Calculations on YMg6Ag6 [Immm] with DFT-r2SCAN yield an ε_2^inter(0.5 eV) of 153, an ε_2^inter(0.75 eV) of 74, an ε_2^inter(1 eV) of 34, an ε_2^inter(1.25 eV) of 18, an ε_2^inter(1.5 eV) of 12 and an ε_2^inter(2 eV) of 6.9.

With DFT-r2SCAN, we obtain for La4RuIn [F-43m] an ε_2^inter(3 eV) of 14 and an ε_2^inter(5 eV) of 6.2.

Calculations on La₂Pt₄AgSn₃ [P-4m2] with DFT-r2SCAN yield an ε_2^inter(3 eV) of 10 and an ε_2^inter(5 eV) of 7.0.

With DFT-r2SCAN, we obtain for Mg4Pd5Cu [P4/mmm] an ε_2^inter(0.5 eV) of 69, an ε_2^inter(0.75 eV) of 36, an ε_2^inter(1 eV) of 22, an ε_2^inter(1.25 eV) of 17, an ε_2^inter(1.5 eV) of 15 and an ε_2^inter(2 eV) of 10.

Calculations on ZrNiGa [P-62m] with DFT-r2SCAN yield an ε_2^inter(0.5 eV) of 10, an ε_2^inter(0.75 eV) of 29, an ε_2^inter(1 eV) of 25, an ε_2^inter(1.25 eV) of 28, an ε_2^inter(1.5 eV) of 25 and an ε_2^inter(2 eV) of 33.

With DFT-r2SCAN, we obtain for Mg₂Ag₅ [C2/c] an ε_2^inter(0.5 eV) of 92, an ε_2^inter(0.75 eV) of 52, an ε_2^inter(1 eV) of 39, an ε_2^inter(1.25 eV) of 21, an ε_2^inter(1.5 eV) of 13 and an ε_2^inter(2 eV) of 4.1.

With DFT-r2SCAN, we obtain for SrRu2Sb2 [I4/mmm] an ε_2^inter(3 eV) of 8.5 and an ε_2^inter(5 eV) of 6.7.

Calculations on NiRhB [F-43m] with DFT-r2SCAN yield an ε_2^inter(0.5 eV) of 28, an ε_2^inter(0.75 eV) of 22, an ε_2^inter(1 eV) of 19, an ε_2^inter(1.25 eV) of 22, an ε_2^inter(1.5 eV) of 22 and an ε_2^inter(2 eV) of 16.

With r²SCAN+rVV10, we obtain for Y₄GePTe₂ [P2/m] an ε_2^inter(0.5 eV) of 2.2, an ε_2^inter(0.75 eV) of 0.58, an ε_2^inter(1 eV) of 0.84, an ε_2^inter(1.25 eV) of 2.5, an ε_2^inter(1.5 eV) of 6.3 and an ε_2^inter(2 eV) of 8.9.

With DFT-r2SCAN, we obtain for Sr₂PdAu₃Ge₄ [P-4m2] an ε_2^inter(0.5 eV) of 62, an ε_2^inter(0.75 eV) of 40, an ε_2^inter(1 eV) of 30, an ε_2^inter(1.25 eV) of 23, an ε_2^inter(1.5 eV) of 15 and an ε_2^inter(2 eV) of 9.9.

Calculations on Pd₂AgAu₅ [Pbam] with DFT-r2SCAN yield an ε_2^inter(0.5 eV) of 26, an ε_2^inter(0.75 eV) of 9.7, an ε_2^inter(1 eV) of 12, an ε_2^inter(1.25 eV) of 19, an ε_2^inter(1.5 eV) of 18 and an ε_2^inter(2 eV) of 12.

Calculations on ScMg₄Zr [Pmmm] with DFT-r2SCAN yield an ε_2^inter(0.5 eV) of 66, an ε_2^inter(0.75 eV) of 50, an ε_2^inter(1 eV) of 40, an ε_2^inter(1.25 eV) of 33, an ε_2^inter(1.5 eV) of 23 and an ε_2^inter(2 eV) of 14.

Calculations on NiPd₆Cu [P4/mmm] with DFT-r2SCAN yield an ε_2^inter(3 eV) of 10 and an ε_2^inter(5 eV) of 5.2.

Calculations on VNi4Pt4 [I4/mmm] with DFT-r2SCAN yield an ε_2^inter(0.5 eV) of 77, an ε_2^inter(0.75 eV) of 71, an ε_2^inter(1 eV) of 67, an ε_2^inter(1.25 eV) of 61, an ε_2^inter(1.5 eV) of 54 and an ε_2^inter(2 eV) of 36.

With DFT-r2SCAN, we obtain for ScAg3Zn4 [P4/mmm] an ε_2^inter(0.5 eV) of 52, an ε_2^inter(0.75 eV) of 53, an ε_2^inter(1 eV) of 46, an ε_2^inter(1.25 eV) of 30, an ε_2^inter(1.5 eV) of 20 and an ε_2^inter(2 eV) of 15.

With DFT-r2SCAN, we obtain for Ni2RuIr2 [Immm] an ε_2^inter(0.5 eV) of 169, an ε_2^inter(0.75 eV) of 104, an ε_2^inter(1 eV) of 81, an ε_2^inter(1.25 eV) of 73, an ε_2^inter(1.5 eV) of 62 and an ε_2^inter(2 eV) of 37.

With DFT-r2SCAN, we obtain for Pd₂Pt₅P₂ [P-1] an ε_2^inter(0.5 eV) of 79, an ε_2^inter(0.75 eV) of 50, an ε_2^inter(1 eV) of 36, an ε_2^inter(1.25 eV) of 31, an ε_2^inter(1.5 eV) of 28 and an ε_2^inter(2 eV) of 22.

With r²SCAN+rVV10, we obtain for Cu₆TiNbTe₈ [P-4m2] an ε_2^inter(0.5 eV) of 2.6, an ε_2^inter(0.75 eV) of 0.91, an ε_2^inter(1 eV) of 0.93, an ε_2^inter(1.25 eV) of 1.6, an ε_2^inter(1.5 eV) of 1.4 and an ε_2^inter(2 eV) of 9.4.

Calculations on HfIr₄Zn₂Sn [P4/mmm] with DFT-r2SCAN yield an ε_2^inter(0.5 eV) of 43, an ε_2^inter(0.75 eV) of 49, an ε_2^inter(1 eV) of 39, an ε_2^inter(1.25 eV) of 22, an ε_2^inter(1.5 eV) of 21 and an ε_2^inter(2 eV) of 19.

Calculations on ScZr [C2/m] with DFT-r2SCAN yield an ε_2^inter(0.5 eV) of 47, an ε_2^inter(0.75 eV) of 43, an ε_2^inter(1 eV) of 36, an ε_2^inter(1.25 eV) of 27, an ε_2^inter(1.5 eV) of 24 and an ε_2^inter(2 eV) of 26.

With DFT-r2SCAN, we obtain for CaZnGaAl2 [I4mm] an ε_2^inter(3 eV) of 24 and an ε_2^inter(5 eV) of 5.1.

Calculations on Sc₂MgAu₂Zn₂Al [P-4m2] with DFT-r2SCAN yield an ε_2^inter(3 eV) of 13 and an ε_2^inter(5 eV) of 8.0.

Calculations on PdIn₂ [Fddd] with DFT-r2SCAN yield an ε_2^inter(3 eV) of 12 and an ε_2^inter(5 eV) of 5.4.

Calculations on Ba₃Cu₂Al₇ [R-3m] with DFT-r2SCAN yield an ε_2^inter(0.5 eV) of 78, an ε_2^inter(0.75 eV) of 46, an ε_2^inter(1 eV) of 39, an ε_2^inter(1.25 eV) of 28, an ε_2^inter(1.5 eV) of 25 and an ε_2^inter(2 eV) of 20.